{"formula": "Im-3m Li(110) on Pbcn FeAl3Si2(100), fit 3", "xc": "r2SCAN+rVV10", "ideal work of separation [J m⁻²]": 1.89, "shortest nearest-neighbor distance across the interface [Å]": 2.49, "contact potential Vc [eV]": -1.26}
{"formula": "platinum silicide (101) deposited on cobalt monoboride (110)", "xc": "r2SCAN+rVV10", "ideal work of separation [J m⁻²]": 3.41, "shortest nearest-neighbor distance across the interface [Å]": 2.08, "contact potential Vc [eV]": -0.115}
{"formula": "P63/mmc Tb(0001) on Im-3m Nb(100), fit 4", "xc": "r2SCAN+rVV10", "ideal work of separation [J m⁻²]": 2.92, "shortest nearest-neighbor distance across the interface [Å]": 2.88, "contact potential Vc [eV]": -0.375}
{"formula": "tin(110) deposited on PtAl(111), coincidence cell 4", "xc": "r2SCAN+rVV10", "ideal work of separation [J m⁻²]": 2.62, "shortest nearest-neighbor distance across the interface [Å]": 2.63, "contact potential Vc [eV]": -0.0823}